Simulation summary

trigonal ordered In0.5Al0.5As0.5Sb0.5 (P3m1, no. 156) was studied in PBEsol, where its volume equals 28.7 Å³ per atom.

Within r2SCAN+SOC, the (100) surface of MgZr2In (I4/mmm) (6.5 Å film) is found to have a calculated band gap of 0.00 eV.